{"formula": "ordered Y2S0.5Se2.5", "sg": "C2/m, no. 12", "xc": "DFT-r2SCAN", "atomic volume [A^3/atom]": 28}
{"formula": "Pb3SnZnTe5", "sg": "R3m, no. 160", "xc": "DFT (LDA)", "atomic volume [A^3/atom]": 30}